Crystal & Symmetry & System & Method & Cell spin magnetic moment [μB] & Maximum spin magnetic moment on a single atom [μB] \\
\hline
K2SrNiN6O12 & Fm-3 & neutral Sr-on-K antisite, 44-atom cell & GGA-PBEsol & 4.999 & 1.315 \\